{"formula": "the reaction Al(CH3CH(CH2)CH3)3* → Al(CH3CH(CH2)CH3)2* + CH3CH(CH2)CH3* on Al-terminated RuAl(100) precovered with 1.2 dmbd per nm²", "case": "1.61 nm² cell, dmbd: 2,3-dimethylbutadiene", "xc": "rev-vdW-DF2", "Al-C bond length in the transition state (breaking bond) [angstrom]": 2.37, "magnitude of the imaginary frequency at the transition state in the rigid-slab approximation [cm-1]": 62, "q_Bader(ads) at the TS [e]": -0.71, "ZPVE correction to the forward barrier height [eV]": 0.02}
{"formula": "surface step AlH(CH3)2(ads) → AlH(CH3)(ads) + CH3(ads) on Al/Sc-terminated Al3Sc(111) with a preadsorbed Cl coverage of 8.6 nm⁻²", "case": "lateral cell area: 1.16 nm²", "xc": "rev-vdW-DF2", "Al-C bond length in the transition state (breaking bond) [angstrom]": 2.67, "magnitude of the imaginary frequency at the transition state in the rigid-slab approximation [cm-1]": 99, "ZPVE correction to the forward barrier height [eV]": 0.03}
{"formula": "AlH(CH3)2* → AlH(CH3)* + CH3* on the (110) face of RhAl, Al/Rh-terminated, with 7.9 CH3 nm⁻² preadsorbed", "case": "lateral cell area: 1.01 nm²", "xc": "rev-vdW-DF2", "remark": "the surface itself rearranges; the layer rearranges into a higher form than its reference, and a lower one may exist", "Al-C bond length in the transition state (breaking bond) [angstrom]": 2.58, "magnitude of the imaginary frequency at the transition state in the rigid-slab approximation [cm-1]": 140, "q_Bader(ads) at the TS [e]": 0.25, "ZPVE correction to the forward barrier height [eV]": 0.03}
{"formula": "the reaction Al(CH3)F* → AlF* + CH3* on Pt(111)", "xc": "rev-vdW-DF2", "Al-C bond length in the transition state (breaking bond) [angstrom]": 2.84, "magnitude of the imaginary frequency at the transition state in the rigid-slab approximation [cm-1]": 44, "q_Bader(ads) at the TS [e]": 1.31, "ZPVE correction to the forward barrier height [eV]": -0.01}